DFT results

With optB88-vdW//rev-vdW-DF2, we obtain for Al(C2H5)2F(ads) on RuAl(110) with Al/Ru termination (remark: the same calculation in rev-vdW-DF2 missed its lab check on binding energies) a harmonic free energy of adsorption at 10 Pa (200 °C) of -0.55 eV, a harmonic free energy of adsorption at 10 Pa (300 °C) of -0.25 eV and a harmonic free energy of adsorption at 10 Pa (400 °C) of 0.05 eV.
With optB88-vdW//rev-vdW-DF2, we obtain for Hdmap adsorbed on Al-terminated NiAl(100) (Hdmap: 1-dimethylamino-2-propanol) (remark: the same calculation in rev-vdW-DF2 missed its lab check on binding energies) a harmonic free energy of adsorption at 10 Pa (200 °C) of -0.24 eV, a harmonic free energy of adsorption at 10 Pa (300 °C) of 0.05 eV and a harmonic free energy of adsorption at 10 Pa (400 °C) of 0.34 eV.
Calculations on AlH3(N(CH3)3) adsorbed on Al/Cu-terminated η2-CuAl(001) (axes b < c < a) with optB88-vdW//rev-vdW-DF2 (remark: the same calculation in rev-vdW-DF2 missed its lab check on binding energies) yield a harmonic free energy of adsorption at 10 Pa (200 °C) of -0.76 eV, a harmonic free energy of adsorption at 10 Pa (300 °C) of -0.48 eV and a harmonic free energy of adsorption at 10 Pa (400 °C) of -0.20 eV.
With r2SCAN+rVV10//rev-vdW-DF2, we obtain for CH3CH2OH adsorbed on Pt(111) (remark: the same calculation in rev-vdW-DF2 missed its lab check on binding energies) a harmonic free energy of adsorption at 10 Pa (200 °C) of 0.33 eV, a harmonic free energy of adsorption at 10 Pa (300 °C) of 0.57 eV and a harmonic free energy of adsorption at 10 Pa (400 °C) of 0.80 eV.